Task: estimate the PBEsol result for the (11-20) surface plane of Au3AgIn (space group P3m1) (9.2 Å film) (remark: doubtful: it includes the strain energy of another functional's geometry).
Answer: surface energy 0.84 J/m²